[optB88-vdW//rev-vdW-DF2] dissociation of adsorbed SiCl4 into adsorbed SiCl3 and Cl on Cu(111) (remark: not checked against measurements): energy of reaction with all species adsorbed separately = -0.62 eV
[optB88-vdW//r2SCAN+rVV10] bare W(110), reaction [C4H10O3Si]H* + MoCl5 → [C4H10O3Si]MoCl4* + HCl at a full inhibitor layer of butyltrihydroxysilane (bound by Si(nBu)(OH)3 → SiC4H11O3* + ½ H2; 5.4 per nm²), less one molecule per cell,, 1.48 nm² cell (remark: not checked against measurements; the reference layer relaxed to a lower form; the separated products may be too high): reaction energy between isolated reactants and isolated products = -1.43 eV
[r2SCAN+rVV10//rev-vdW-DF2] the reaction CH3NH2* → CH3* + NH2* on Ir(111) (remark: not checked against measurements): energy of reaction with all species adsorbed separately = 0.17 eV
[optB88-vdW//rev-vdW-DF2] reaction Al(N(CH3)2)(Cp)* → Al(N(CH3)2)* + (Cp)* on Al-terminated θ-CuAl2(001) (remark: this method puts whole depositions too far uphill): energy of reaction with all species adsorbed separately = 0.32 eV
[optB88-vdW//r2SCAN+rVV10] amorphous SiO2 with 4.1 OH per 100 Å² of surface, reaction O-[C3H9Si]* + Hf(OiPr)4 → O-Hf(OiPr)3* + [C3H9Si]OiPr (Hf(OiPr)4 = tetraisopropoxohafnium) at a full inhibitor layer of (dimethylamino)trimethylsilane (bound by SiMe3(NMe2) + H* → SiC3H9* + C2H7N; 2.8 per nm²), less one molecule per cell,, surface cell area 1.45 nm² (remark: not checked against measurements; one patch of a glass that a learned potential made; the slab has a lower form): E(adsorbed products) − E(separated reactants) = -1.09 eV, reaction energy between isolated reactants and isolated products = -0.74 eV
[optB88-vdW//rev-vdW-DF2] the reaction CH3C(C)CHCCH3* + O* → CH3C(C)CHCCH2* + OH* on Ru(0001) (remark: not checked against measurements): energy of reaction with all species adsorbed separately = 0.47 eV
[RPBE//r2SCAN+rVV10] otherwise H-covered Si(110), reaction CH3* + H* → CH4(g) (recombinative desorption) at two bonded surface atoms (Si-CH3 and Si-H), 1.25 nm² cell (remark: not checked against measurements): reaction energy to the separated products = 1.31 eV, energy change of reaction up to the adsorbed products = 1.44 eV, product desorption energy = -0.13 eV
[r2SCAN+rVV10//rev-vdW-DF2] COH(ads) → OH(ads) + C(ads) on Mo(111) (remark: not checked against measurements): energy of reaction with all species adsorbed separately = -1.35 eV
[rev-vdW-DF2] SiH2N(CH3)2* → N(CH3)2* + SiH2* on Ni/Si-terminated NiSi(111) (remark: not checked against measurements): energy of reaction with all species adsorbed separately = 0.06 eV
[rev-vdW-DF2] HF* + O* → OH* + F* on the silicon-terminated (112) surface of tetragonal WSi2 (remark: not checked against measurements; the surface itself rearranges): energy of reaction with all species adsorbed separately = -1.95 eV
[RPBE//rev-vdW-DF2] scission of OSiO* into SiO* and O* on the (011) face of IrSi terminated by Si (axes b < a < c) (remark: not checked against measurements): energy of reaction with all species adsorbed separately = 1.20 eV
[RPBE//rev-vdW-DF2] SiH2F(a) → SiH2(a) + F(a) on the Si-terminated (110) face of Mo5Si3 (remark: not checked against measurements): energy of reaction with all species adsorbed separately = 0.57 eV
[rev-vdW-DF2] the reaction Al(N(CH3)2)(CH3O)* → Al(CH3O)* + N(CH3)2* on Al-terminated Al3Ta(110) (remark: this method puts whole depositions too far uphill): energy of reaction with all species adsorbed separately = 0.47 eV
[r2SCAN+rVV10] amorphous HfO2 with 6.7 OH per nm², reaction O-H* + HfCp(NMe2)3 → O-Hf(C5H5)(NMe2)2* + HNMe2 (HfCp(NMe2)3 = (cyclopentadienyl)tris(dimethylamido)hafnium) at a full inhibitor layer of methanethiol (bound by MeSH + OH* → CH3S* + H2O; 3.3 per nm²), 1.19 nm² cell (remark: not checked against measurements; one patch of a glass that a learned potential made): reaction energy between isolated reactants and isolated products = -0.52 eV
[HSE06-D3(BJ)//r2SCAN+rVV10] fluorinated α-phase Al2O3(0001) with 15.3 F per square nanometre, ligand transfer F* + AlCl(CH3)2 → Cl* + AlF(CH3)2, which hands Cl to a top Al atom (originally bonded to 3 O and 3 F; already with 2 Cl in place of as many F), 1.37 nm² supercell (remark: not checked against measurements; a surface atom is also pulled from its site; the product has a lower form): ΔE (separated reactants → separated products) = 1.78 eV, E_des of the gaseous product = 1.64 eV
[PBE0-D3(BJ) on r2SCAN+rVV10 geometries] amorphous Nb2O5, reaction Nb-O + H2O → Nb-OH + H-O of one molecule with one Nb-O bond, at one 1.86 Å bond picked for a low transition state and for a low product, with the attacked Nb bonded to 5 O, and the leaving O to 2 Nb at an angle of 110° to the bond (remark: the same calculation in r2SCAN+rVV10 missed its lab check on reaction energies; a learned potential made the glass; other bonds change too; the search is unsure in glasses with a metal; the attacked bond doesn't fully break; counted from a lower form of the glass): ΔE_rxn (vs. free molecule + empty glass, negative = favourable) = -1.27 eV
[rev-vdW-DF2] elementary step SiH3Cl* → SiH3* + Cl* on the Si-terminated (210) surface of TiSi (cell with b < c < a) (remark: not checked against measurements): energy of reaction with all species adsorbed separately = -0.21 eV
[optB88-vdW//r2SCAN+rVV10] amorphous Ta2O5 with 4.7 OH per 100 Å² of surface, reaction [C6H6N]* + MoCl5 → Cl* + [C6H6N]MoCl4* at a full inhibitor layer of aniline (bound by aniline + OH* → C6H6N* + H2O; 3.9 per nm²), surface cell area 1.27 nm² (remark: not checked against measurements; in the adsorbed product the ligand only bridges to the surface; one patch of a glass that a learned potential made; the slab has a lower form): E(adsorbed products) − E(separated reactants) = -0.57 eV
[r2SCAN+rVV10//rev-vdW-DF2] elementary step SiF2N(CH3)2* → N(CH3)2* + SiF2* over the Si termination of hexagonal MoSi2(10-11) (remark: not checked against measurements): energy of reaction with all species adsorbed separately = 0.10 eV
[RPBE//rev-vdW-DF2] CH3O* dissociation to HCHO* + H* on the (110) face of the γ phase of TiAl, Al-terminated (remark: not checked against measurements): energy of reaction with all species adsorbed separately = 0.26 eV
[rev-vdW-DF2] TaCl4* + NH3* formation from Ta(NH3)Cl4* on the (10-11) plane of ε-TaN with a terminating N layer (remark: this method puts whole depositions too far uphill): energy of reaction with all species adsorbed separately = -0.87 eV
[r2SCAN+rVV10] Si0.75Ge0.25(001) 2×1, H-covered, strained to Si, −1.0%, reaction SiH2(g) + H* → SiH3* (insertion in a surface bond) at a surface Si atom, 2.36 nm² supercell (remark: not checked against measurements; a structure isn't fully relaxed; one random arrangement of the alloy): E_rxn (product vs. separated reactants) = -2.98 eV
[r2SCAN+rVV10//rev-vdW-DF2] reaction SiC* → C* + Si* on Si-terminated NiSi2(111) (remark: not checked against measurements): energy of reaction with all species adsorbed separately = 0.53 eV
[optB88-vdW//r2SCAN+rVV10] TiN(111) + 1 ML O (next-layer N sites) + 1/3 ML H (on O), reaction O-H* + MoO2Cl2 → O-MoO2Cl* + HCl at a full inhibitor layer of trimethoxy(propyl)silane (bound by Si(nPr)(OMe)3 + H* → SiC5H13O2* + CH4O; 1.8 per nm²), surface cell area 1.62 nm² (remark: not checked against measurements; other bonds change too): reaction energy between isolated reactants and isolated products = -0.09 eV
[optB88-vdW//rev-vdW-DF2] the reaction Rh(acac)(cod)* → Rh(cyclo[CH2CH2CHCHCH2CHCHCH])(acac)* + H* on Rh(111), acac: acetylacetonate, cod: 1,5-cyclooctadiene (remark: this method puts whole depositions too far uphill): energy of reaction with all species adsorbed separately = -0.13 eV
[optB88-vdW//rev-vdW-DF2] ring-opening of surface-bound cyclo[C(CC)CCHCHCH] into CCHCHCHCCC* on the aluminum/nickel-terminated (110) facet of NiAl (remark: not checked against measurements): energy of reaction with all species adsorbed separately = 0.64 eV
[rev-vdW-DF2] the reaction Ti(CH3CH(CH3)O)* + H* → Ti* + CH3CH(CH3)OH* on Si-terminated C54-TiSi2(111) (remark: this method puts whole depositions too far uphill): energy of reaction with all species adsorbed separately = 1.78 eV
[HSE06-D3(BJ)//r2SCAN+rVV10] amorphous MoO3 with 4.1 × 10¹⁴ OH/cm² (model of Mo native oxide), reaction butanal → butanal* (bound by its C and its O), surface cell area 1.46 nm² (remark: not checked against measurements; one patch of a glass that a learned potential made): E(adsorbed products) − E(separated reactants) = -0.71 eV